Relaxed structures from a DFT study of a Si dangling bond (backed by two Si and one O) near the interface of Al2O3 on Si(001)

They can include metastable forms and reference structures, such as a clean host or a free molecule. Learned potentials proposed many of the starting structures, and made any amorphous part.

A reaction's end (Al54H4O93Si104), relaxed in r2SCAN:
255
Lattice="10.8885 0 0 0 10.8885 0 0.0498 0.3116 31.9149" pbc="T T T"
Si 2.871 3.44 0.144
O 4.024 7.086 0.118
Si 8.361 2.577 0.54
Si 0.239 5.342 0.49
Si 5.11 5.922 0.543
Si 6.004 10.432 0.483
Si 7.717 8.75 0.626
Si 10.646 0.385 0.671
H 2.196 1.998 0.735
Si 3.038 8.258 0.712
Si 6.859 1.34 1.834
Si 9.582 4.175 1.832
Si 1.372 6.982 1.805
Si 6.805 6.968 1.839
Si 9.458 9.669 1.887
Si 1.379 1.437 2.012
Si 4.063 4.324 1.963
Si 4.322 9.671 1.993
Si 5.501 2.848 3.124
Si 8.217 5.585 3.146
Si 0.026 8.317 3.178
Si 2.864 0.123 3.256
Si 8.2 0.142 3.341
Si 0.032 2.891 3.29
Si 2.706 5.667 3.29
Si 5.551 8.267 3.372
Si 6.856 4.212 4.521
Si 4.163 1.546 4.593
Si 1.398 4.261 4.637
Si 9.557 6.953 4.56
Si 1.414 9.663 4.563
Si 9.588 1.506 4.652
Si 4.105 6.956 4.662
Si 6.882 9.647 4.707
Si 5.497 5.56 5.934
Si 0.075 0.133 5.959
Si 5.492 0.163 5.988
Si 2.775 2.878 5.962
Si 8.205 2.891 5.957
Si 0.024 5.613 5.969
Si 2.755 8.33 5.984
Si 8.247 8.284 6.011
Si 1.417 1.504 7.329
Si 6.863 1.522 7.342
Si 4.141 4.229 7.318
Si 9.56 4.244 7.333
Si 6.846 6.921 7.33
Si 1.402 6.963 7.34
Si 4.114 9.687 7.342
Si 9.611 9.67 7.335
Si 2.758 0.144 8.709
Si 8.24 0.146 8.685
Si 0.035 2.864 8.683
Si 5.488 2.884 8.69
Si 2.783 5.59 8.678
Si 8.21 5.589 8.708
Si 0.061 8.327 8.708
Si 5.486 8.306 8.682
Si 4.128 1.513 10.032
Si 1.407 4.231 10.027
Si 9.57 6.982 10.047
Si 6.87 9.667 10.034
Si 9.575 1.505 10.085
Si 6.852 4.228 10.066
Si 4.138 6.94 10.065
Si 1.399 9.676 10.093
Si 5.525 0.176 11.363
Si 2.749 2.849 11.382
Si 8.18 2.855 11.44
Si 0.047 5.613 11.368
Si 5.538 5.61 11.44
Si 2.764 8.292 11.421
Si 8.213 8.319 11.436
Si 0.031 0.138 11.474
Si 4.163 4.176 12.694
Si 9.543 4.29 12.709
Si 4.186 9.686 12.674
Si 1.407 1.519 12.807
Si 6.832 1.48 12.838
Si 1.382 6.932 12.783
Si 6.905 6.964 12.854
Si 9.521 9.68 12.853
Si 2.822 5.517 14.011
Si 10.844 2.939 14.06
Si 5.529 8.42 14.104
Si 2.855 10.99 14.062
Si 5.449 2.859 14.169
Si 8.273 5.569 14.231
Si 10.877 8.273 14.17
Si 8.15 0.144 14.281
Si 4.148 6.972 15.263
Si 1.442 4.189 15.369
Si 1.434 9.674 15.371
Si 9.497 1.657 15.526
Si 6.825 4.192 15.54
Si 4.098 1.47 15.563
Si 9.595 6.94 15.69
Si 6.763 9.68 15.725
Si 0.457 0.603 16.421
Si 2.157 2.282 16.578
Si 5.683 5.9 16.65
Si 2.67 8.138 16.62
Si 0.517 5.804 16.762
Si 7.969 8.096 17.036
Si 5.585 0.428 17.103
Si 7.95 2.726 17.05
O 1.571 7.016 17.165
O 6.848 6.899 17.297
O 6.96 1.381 17.517
H 0.142 0.312 17.848
H 4.887 5.356 17.767
O 3.596 8.722 17.796
O 2.198 2.354 18.241
O 0.427 5.037 18.207
O 8.515 8.75 18.403
O 8.282 3.349 18.479
O 5.182 0.375 18.739
Al 1.612 0.853 19.291
Al 1.062 3.628 19.252
O 1.504 10.028 19.279
Al 7.018 0.886 19.417
Al 3.738 8.269 19.455
O 8.78 0.611 19.607
O 2.505 4.673 19.59
O 5.44 7.623 19.592
O 0.339 2.053 19.68
O 5.424 4.7 19.825
Al 1.166 6.05 19.754
O 7.925 5.618 19.862
Al 8.646 9.637 19.939
Al 6.262 6.161 20.029
O 2.254 7.475 20.002
O 10.696 7.209 20.095
Al 7.627 3.781 20.151
O 6.579 2.296 20.321
O 6.904 10.163 20.32
Al 4.432 0.203 20.429
Al 0.862 8.784 20.357
O 2.887 1.048 20.52
Al 9.83 1.603 20.632
Al 3.909 4.429 20.574
O 0.283 4.681 20.578
Al 9.126 6.634 20.707
O 4.284 9.395 20.71
O 10.175 9.632 20.806
Al 6.028 8.706 20.981
O 8.085 8.111 21.092
O 9.071 3.136 21.166
O 4.136 3.037 21.63
O 6.106 6.629 21.781
O 5.228 0.73 21.932
O 10.621 0.934 22.045
O 3.41 5.5 22
Al 2.812 1.912 22.067
Al 5.851 2.501 22.072
O 6.93 4.06 22.056
Al 10.443 4.436 22.149
O 1.385 9.217 22.113
O 9.089 5.691 22.236
O 1.522 3.12 22.374
Al 10.648 10.038 22.519
O 6.222 9.14 22.747
Al 4.654 6.469 22.753
O 7.37 1.671 22.91
Al 8.213 8.447 22.895
Al 6.671 10.933 22.918
Al 8.329 3.12 22.976
Al 2.178 4.647 22.976
O 0.724 5.608 23.059
Al 7.226 5.577 23.102
O 10.003 8.306 23.181
O 2.183 0.901 23.346
O 3.986 7.966 23.268
O 8.358 10.22 23.255
Al 2.433 8.775 23.413
Al 0.429 1.808 23.52
O 10.073 3.17 23.452
O 5.295 2.729 23.971
O 5.49 5.569 23.984
Al 10.908 6.992 23.953
O 7.659 7.149 23.96
O 10.755 10.825 24.247
O 7.954 4.348 24.311
Al 4.986 9.18 24.284
O 2.999 4.119 24.419
O 5.74 10.831 24.511
O 1.468 7.847 24.576
Al 4.755 4.205 24.71
O 3.21 9.765 24.728
Al 9.14 10.487 24.841
Al 2.156 0.453 25.101
Al 5.078 1.426 25.1
O 1.045 2.062 25.308
O 10.251 6.161 25.362
Al 8.872 5.063 25.596
O 3.452 1.585 25.723
Al 7.404 7.678 25.651
O 5.716 8.289 25.65
O 8.559 9.048 25.702
Al 2.316 3.177 25.864
O 8.564 0.612 26.189
Al 2.008 8.44 26.199
O 7.715 6.093 26.444
O 1.44 10.223 26.439
O 4.483 4.342 26.486
O 1.846 4.926 26.519
O 5.881 2.024 26.57
O 9.873 4.224 26.815
O 3.476 7.438 26.754
Al 0.285 5.74 26.918
Al 3.378 5.704 27.061
Al 7.359 1.373 27.179
O 0.811 7.517 27.184
Al 5.185 8.104 27.419
Al 8.233 9.751 27.366
Al 4.721 2.866 27.683
O 7.258 8.286 27.682
Al 0.409 10.86 27.743
O 2.73 2.912 27.767
Al 9.673 2.98 27.997
O 9.943 9.715 27.964
O 7.961 2.653 28.177
Al 7.613 6.584 28.17
O 7.055 10.887 28.215
O 10.59 1.504 28.34
O 5.659 6.542 28.269
O 4.682 9.421 28.379
O 9.448 6.873 28.507
Al 10.65 8.123 28.48
O 0.525 5.212 28.687
O 4.429 1.347 28.768
O 3.311 5.305 28.845
Al 1.919 4.194 28.941
O 1.795 10.941 28.936
Al 2.703 1.545 28.969
O 5.6 3.783 28.955
Al 5.453 10.752 29.112
O 7.962 5.225 29.295
Al 4.997 5.403 29.426
Al 7.28 3.64 29.527
Al 9.811 5.407 29.611
O 9.894 3.509 29.691
O 1.602 2.662 29.904
O 0.579 8.561 29.886
Al 10.816 2.048 30.177
Al 1.407 9.929 30.369
O 5.705 10.916 30.832
O 0.373 0.397 31.033
O 5.554 5.591 31.034
O 7.527 3.154 31.15
O 10.259 6.051 31.157
H 8.203 8.691 31.16
O 2.63 9.625 31.499
O 9.772 1.962 31.883
O 1.525 4.662 31.871

A reaction's end (Al54H4O93Si104), relaxed in r2SCAN:
255
Lattice="10.8885 0 0 0 10.8885 0 0.0498 0.3116 31.9149" pbc="T T T"
O 1.445 4.21 0.018
O 4.069 7.111 0.124
Si 2.467 2.893 0.183
Si 0.245 5.263 0.51
Si 5.176 5.973 0.543
Si 6.018 10.43 0.496
Si 8.37 2.589 0.552
Si 7.781 8.798 0.633
Si 10.732 0.48 0.692
H 3.825 3.574 0.743
Si 3.054 8.262 0.713
Si 6.884 1.333 1.845
Si 1.389 6.947 1.772
Si 6.863 7.014 1.837
Si 9.573 4.164 1.879
Si 9.533 9.721 1.878
Si 1.475 1.615 1.954
Si 4.322 9.687 1.998
Si 4.244 4.399 2.057
Si 2.85 0.172 3.215
Si 5.568 2.826 3.191
Si 8.226 5.597 3.164
Si 0.057 8.309 3.158
Si 0.01 2.85 3.321
Si 2.685 5.627 3.277
Si 8.224 0.13 3.351
Si 5.553 8.269 3.364
Si 1.44 9.674 4.534
Si 4.167 1.532 4.602
Si 1.382 4.233 4.645
Si 6.894 4.22 4.564
Si 4.115 6.929 4.64
Si 9.579 6.962 4.559
Si 9.579 1.496 4.687
Si 6.891 9.638 4.705
Si 5.503 5.555 5.946
Si 0.088 0.116 5.957
Si 5.503 0.155 5.991
Si 2.783 2.872 5.967
Si 8.219 2.885 5.995
Si 0.036 5.614 5.972
Si 2.767 8.324 5.958
Si 8.259 8.281 6.011
Si 1.425 1.492 7.329
Si 4.144 4.224 7.325
Si 9.581 4.244 7.347
Si 6.858 6.919 7.332
Si 1.415 6.967 7.335
Si 4.125 9.671 7.334
Si 9.621 9.665 7.339
Si 6.861 1.518 7.357
Si 2.767 0.13 8.704
Si 8.248 0.142 8.689
Si 0.051 2.856 8.688
Si 5.487 2.879 8.7
Si 2.79 5.59 8.679
Si 8.218 5.584 8.713
Si 0.069 8.321 8.709
Si 5.496 8.3 8.684
Si 4.13 1.503 10.035
Si 1.417 4.228 10.03
Si 9.578 6.977 10.05
Si 6.878 9.663 10.036
Si 9.583 1.502 10.087
Si 6.858 4.223 10.069
Si 4.147 6.936 10.066
Si 1.406 9.671 10.093
Si 5.531 0.171 11.365
Si 2.754 2.842 11.385
Si 8.186 2.85 11.441
Si 0.053 5.607 11.369
Si 5.544 5.605 11.442
Si 2.771 8.287 11.422
Si 8.22 8.315 11.437
Si 0.038 0.134 11.475
Si 4.168 4.17 12.695
Si 9.547 4.286 12.71
Si 4.19 9.682 12.675
Si 1.41 1.515 12.809
Si 6.838 1.476 12.839
Si 1.387 6.927 12.784
Si 6.91 6.961 12.855
Si 9.527 9.676 12.853
Si 2.826 5.512 14.011
Si 10.847 2.935 14.061
Si 5.533 8.415 14.105
Si 2.858 10.985 14.062
Si 5.453 2.854 14.169
Si 8.277 5.566 14.23
Si 10.88 8.268 14.169
Si 8.154 0.14 14.282
Si 4.15 6.967 15.264
Si 1.444 4.187 15.369
Si 1.437 9.669 15.37
Si 9.499 1.654 15.528
Si 6.829 4.19 15.538
Si 4.099 1.467 15.562
Si 9.597 6.937 15.691
Si 6.766 9.676 15.723
Si 0.461 0.6 16.419
Si 2.159 2.28 16.576
Si 5.686 5.896 16.648
Si 2.671 8.133 16.619
Si 0.517 5.8 16.762
Si 7.951 2.724 17.049
Si 7.97 8.093 17.035
Si 5.586 0.425 17.098
O 1.573 7.011 17.168
O 6.849 6.896 17.299
O 6.959 1.379 17.515
H 0.149 0.313 17.848
H 4.891 5.35 17.765
O 3.593 8.72 17.796
O 2.193 2.352 18.24
O 0.424 5.033 18.208
O 8.514 8.747 18.404
O 8.279 3.347 18.479
O 5.182 0.374 18.736
Al 1.062 3.623 19.249
Al 1.607 0.847 19.285
O 1.501 10.022 19.279
Al 7.015 0.887 19.412
Al 3.731 8.268 19.454
O 8.776 0.612 19.604
O 2.503 4.671 19.587
O 5.434 7.621 19.591
O 0.339 2.049 19.685
O 5.421 4.697 19.828
Al 1.163 6.046 19.752
O 7.92 5.618 19.859
Al 8.642 9.638 19.936
Al 6.257 6.16 20.024
O 2.251 7.471 20.004
Al 7.621 3.781 20.148
O 10.691 7.204 20.094
O 6.574 2.295 20.32
O 6.901 10.166 20.319
Al 4.431 0.203 20.422
Al 0.857 8.778 20.355
O 2.884 1.044 20.512
Al 9.824 1.604 20.63
Al 3.904 4.425 20.574
O 0.286 4.673 20.581
Al 9.118 6.637 20.702
O 4.281 9.395 20.707
O 10.171 9.631 20.803
Al 6.025 8.707 20.975
O 8.078 8.112 21.089
O 9.064 3.137 21.163
O 4.13 3.032 21.626
O 6.103 6.626 21.778
O 5.221 0.73 21.929
O 10.603 0.934 22.049
O 3.406 5.492 22.006
Al 2.811 1.901 22.062
Al 5.845 2.501 22.068
O 6.924 4.06 22.053
Al 10.432 4.44 22.145
O 1.376 9.208 22.111
O 9.082 5.695 22.232
O 1.53 3.114 22.392
Al 10.642 10.036 22.517
Al 4.65 6.468 22.747
O 6.22 9.137 22.742
O 7.359 1.673 22.913
Al 8.203 8.449 22.893
Al 6.667 10.932 22.914
Al 8.322 3.12 22.973
Al 2.172 4.647 22.986
O 0.718 5.607 23.055
Al 7.219 5.579 23.096
O 9.993 8.305 23.177
O 2.165 0.886 23.331
O 3.98 7.965 23.257
O 8.354 10.222 23.255
O 10.067 3.175 23.446
Al 2.424 8.764 23.409
Al 0.426 1.814 23.51
Al 10.899 6.993 23.944
O 5.278 2.737 23.966
O 5.485 5.574 23.982
O 7.654 7.149 23.96
O 10.758 10.811 24.25
O 7.945 4.351 24.308
Al 4.975 9.179 24.276
O 2.979 4.157 24.458
O 5.729 10.828 24.501
O 1.462 7.836 24.575
Al 4.752 4.214 24.714
O 3.194 9.754 24.723
Al 9.138 10.486 24.842
Al 2.132 0.433 25.085
Al 5.068 1.423 25.086
O 1.032 2.058 25.3
O 10.251 6.157 25.354
Al 8.862 5.067 25.59
Al 7.392 7.683 25.647
O 5.702 8.289 25.643
O 3.436 1.566 25.677
O 8.552 9.048 25.703
Al 2.329 3.133 25.859
O 8.548 0.619 26.175
Al 1.995 8.444 26.198
O 7.717 6.104 26.449
O 1.434 10.222 26.446
O 4.514 4.354 26.491
O 5.861 2.013 26.563
O 1.852 4.88 26.646
O 9.866 4.224 26.8
O 3.464 7.444 26.753
Al 0.265 5.758 26.915
Al 3.429 5.716 27.074
Al 7.344 1.371 27.17
O 0.786 7.526 27.177
Al 5.184 8.123 27.419
Al 8.225 9.755 27.366
O 2.778 2.875 27.732
Al 4.739 2.869 27.697
O 7.228 8.297 27.673
Al 0.413 10.872 27.755
Al 9.644 2.983 27.98
O 9.934 9.732 27.955
O 7.933 2.664 28.16
Al 7.597 6.601 28.175
O 7.054 10.891 28.216
O 10.567 1.513 28.332
O 5.633 6.547 28.267
O 4.675 9.436 28.381
Al 10.637 8.143 28.486
O 9.407 6.923 28.553
Al 1.88 4.235 28.741
O 0.47 5.262 28.682
O 4.45 1.36 28.798
O 3.313 5.292 28.847
O 1.804 10.983 28.941
Al 2.724 1.579 29.008
O 5.601 3.79 28.971
Al 5.457 10.756 29.126
O 7.939 5.243 29.299
Al 4.991 5.405 29.439
Al 7.287 3.645 29.538
Al 9.786 5.426 29.623
O 9.848 3.524 29.669
O 1.56 2.755 29.815
O 0.578 8.612 29.872
Al 10.794 2.08 30.156
Al 1.415 9.968 30.376
O 5.727 10.901 30.842
O 0.41 0.46 31.033
O 5.538 5.568 31.052
O 7.527 3.168 31.166
O 10.276 6.007 31.178
H 8.236 8.721 31.162
O 2.635 9.619 31.496
O 9.79 2.002 31.88

A reaction's end (Al54H4O93Si104), relaxed in HSE06:
255
Lattice="10.8885 0 0 0 10.8885 0 0.0498 0.3116 31.9149" pbc="T T T"
O 1.452 4.335 0.028
O 4.006 7.083 0.149
Si 2.853 3.441 0.153
Si 0.222 5.338 0.518
Si 5.998 10.427 0.504
Si 8.36 2.581 0.552
Si 5.096 5.922 0.559
Si 10.643 0.406 0.682
Si 3.021 8.25 0.739
Si 7.71 8.753 0.662
H 2.184 1.991 0.785
Si 6.856 1.341 1.844
Si 1.359 6.976 1.832
Si 9.564 4.179 1.858
Si 6.789 6.97 1.859
Si 9.456 9.682 1.902
Si 1.369 1.442 2.044
Si 4.054 4.32 1.977
Si 4.311 9.669 2.008
Si 5.499 2.849 3.135
Si 8.203 5.591 3.166
Si 0.019 8.325 3.193
Si 2.859 0.123 3.276
Si 0.022 2.902 3.312
Si 2.703 5.667 3.307
Si 8.197 0.15 3.354
Si 5.542 8.271 3.388
Si 6.849 4.213 4.536
Si 4.161 1.55 4.605
Si 9.549 6.959 4.572
Si 1.411 9.665 4.579
Si 9.583 1.512 4.667
Si 1.395 4.266 4.654
Si 4.099 6.959 4.676
Si 6.879 9.652 4.716
Si 5.493 5.563 5.944
Si 0.073 0.138 5.969
Si 5.49 0.168 5.996
Si 2.773 2.882 5.971
Si 8.201 2.897 5.969
Si 0.02 5.62 5.979
Si 2.751 8.333 5.996
Si 8.243 8.29 6.019
Si 1.416 1.508 7.336
Si 4.139 4.233 7.325
Si 9.559 4.249 7.34
Si 6.844 6.926 7.335
Si 1.399 6.967 7.35
Si 4.113 9.692 7.348
Si 9.609 9.675 7.342
Si 6.861 1.526 7.35
Si 2.758 0.149 8.712
Si 8.241 0.152 8.689
Si 0.036 2.869 8.685
Si 5.487 2.889 8.694
Si 2.784 5.595 8.682
Si 8.209 5.596 8.711
Si 0.06 8.334 8.712
Si 5.486 8.312 8.684
Si 4.129 1.517 10.033
Si 1.409 4.234 10.028
Si 9.571 6.987 10.047
Si 6.873 9.671 10.034
Si 9.577 1.511 10.085
Si 6.853 4.234 10.066
Si 4.14 6.946 10.065
Si 1.401 9.682 10.094
Si 5.53 0.182 11.358
Si 2.752 2.853 11.382
Si 8.183 2.862 11.435
Si 0.052 5.62 11.362
Si 5.541 5.618 11.437
Si 2.768 8.299 11.419
Si 8.217 8.325 11.433
Si 0.036 0.146 11.472
Si 4.167 4.183 12.689
Si 9.548 4.296 12.699
Si 4.193 9.692 12.668
Si 1.412 1.524 12.807
Si 6.836 1.489 12.831
Si 1.388 6.936 12.777
Si 6.91 6.97 12.849
Si 9.527 9.686 12.846
Si 2.828 5.524 14.004
Si 10.847 2.946 14.05
Si 5.536 8.426 14.097
Si 2.867 10.999 14.054
Si 5.456 2.87 14.16
Si 8.284 5.577 14.218
Si 10.885 8.28 14.158
Si 8.156 0.152 14.266
Si 4.161 6.971 15.257
Si 1.444 4.196 15.355
Si 1.451 9.675 15.353
Si 9.504 1.661 15.511
Si 6.842 4.2 15.526
Si 4.107 1.482 15.552
Si 9.605 6.948 15.676
Si 6.775 9.691 15.707
Si 0.473 0.609 16.39
Si 2.159 2.29 16.558
Si 5.707 5.908 16.639
Si 2.68 8.137 16.607
Si 0.523 5.809 16.752
Si 7.961 2.73 17.038
Si 7.983 8.111 17.018
Si 5.603 0.441 17.084
O 1.574 7.022 17.135
O 6.861 6.92 17.271
O 6.976 1.386 17.499
H 0.163 0.317 17.819
H 4.934 5.352 17.765
O 3.591 8.71 17.796
O 2.175 2.361 18.22
O 0.443 5.05 18.201
O 8.526 8.762 18.384
O 8.29 3.348 18.467
O 5.201 0.386 18.717
Al 1.058 3.63 19.247
Al 1.609 0.857 19.282
O 1.483 10.037 19.287
Al 7.029 0.891 19.403
Al 3.728 8.264 19.454
O 8.785 0.608 19.604
O 2.492 4.667 19.612
O 5.426 7.606 19.622
O 0.343 2.053 19.683
O 5.398 4.704 19.828
Al 1.155 6.047 19.756
O 7.914 5.607 19.864
Al 8.646 9.632 19.928
O 2.241 7.477 19.996
Al 7.643 3.771 20.143
Al 6.253 6.147 20.058
O 10.687 7.204 20.097
O 6.583 2.299 20.308
O 6.909 10.164 20.299
Al 4.445 0.219 20.402
Al 0.853 8.782 20.356
O 2.899 1.059 20.496
Al 9.835 1.595 20.63
Al 3.898 4.426 20.59
O 0.264 4.677 20.568
Al 9.119 6.626 20.705
O 4.286 9.413 20.679
O 10.164 9.622 20.811
Al 6.022 8.726 20.961
O 8.075 8.103 21.081
O 9.07 3.124 21.159
O 4.136 3.03 21.637
O 6.116 6.598 21.804
O 5.236 0.73 21.91
O 10.617 0.923 22.042
O 3.411 5.493 22.02
Al 2.811 1.903 22.056
Al 5.856 2.496 22.062
O 6.934 4.049 22.054
Al 10.441 4.432 22.144
O 1.374 9.201 22.116
O 9.087 5.685 22.232
O 1.53 3.115 22.377
Al 10.641 10.028 22.52
O 6.214 9.137 22.728
Al 4.66 6.461 22.765
O 7.367 1.666 22.906
Al 8.204 8.438 22.885
Al 6.665 10.929 22.909
Al 8.329 3.115 22.965
Al 2.176 4.639 22.985
O 0.722 5.6 23.054
Al 7.225 5.568 23.101
O 9.993 8.298 23.184
O 2.173 0.888 23.328
O 3.984 7.962 23.26
O 8.345 10.209 23.254
O 10.074 3.161 23.436
Al 2.425 8.76 23.411
Al 0.431 1.799 23.509
Al 10.904 6.984 23.949
O 5.295 2.725 23.973
O 5.489 5.56 23.997
O 7.654 7.145 23.958
O 10.744 10.818 24.244
O 7.965 4.345 24.305
Al 4.979 9.174 24.276
O 2.988 4.133 24.444
O 5.725 10.824 24.491
O 1.466 7.833 24.575
Al 4.752 4.195 24.712
O 3.198 9.751 24.719
Al 9.132 10.47 24.838
Al 2.147 0.439 25.086
Al 5.08 1.419 25.094
O 1.051 2.05 25.295
O 10.268 6.141 25.36
Al 8.877 5.059 25.592
Al 7.398 7.675 25.647
O 5.71 8.29 25.645
O 3.45 1.566 25.692
O 8.559 9.034 25.698
Al 2.334 3.142 25.861
O 8.538 0.584 26.19
Al 2.004 8.432 26.198
O 7.727 6.095 26.439
O 1.445 10.217 26.445
O 4.498 4.332 26.488
O 5.874 2.001 26.575
O 1.855 4.882 26.599
O 9.869 4.217 26.815
O 3.474 7.43 26.753
Al 0.281 5.735 26.925
Al 3.408 5.698 27.067
Al 7.353 1.358 27.191
O 0.806 7.51 27.182
Al 5.194 8.104 27.421
Al 8.231 9.749 27.356
O 2.767 2.876 27.744
Al 4.737 2.858 27.696
O 7.252 8.281 27.668
Al 0.418 10.856 27.755
O 9.942 9.718 27.947
Al 9.668 2.979 28.002
O 7.959 2.643 28.177
Al 7.616 6.582 28.165
O 7.06 10.876 28.23
O 10.594 1.507 28.34
O 5.659 6.534 28.265
O 4.697 9.414 28.389
O 9.439 6.885 28.525
Al 10.644 8.129 28.473
O 0.507 5.221 28.69
O 4.444 1.344 28.793
Al 1.914 4.197 28.829
O 3.324 5.288 28.839
Al 2.718 1.553 28.983
O 5.614 3.781 28.964
O 1.8 10.956 28.951
Al 5.461 10.741 29.131
O 7.966 5.224 29.289
Al 5.003 5.397 29.432
Al 7.295 3.638 29.535
Al 9.81 5.412 29.621
O 9.886 3.508 29.692
O 1.607 2.699 29.862
O 0.568 8.599 29.867
Al 10.835 2.066 30.173
Al 1.403 9.945 30.383
O 5.71 10.898 30.852
O 0.387 0.429 31.049
O 5.534 5.602 31.044
O 7.533 3.167 31.162
O 10.259 6.04 31.171
H 8.2 8.693 31.2
O 2.598 9.61 31.529
O 9.776 1.978 31.899
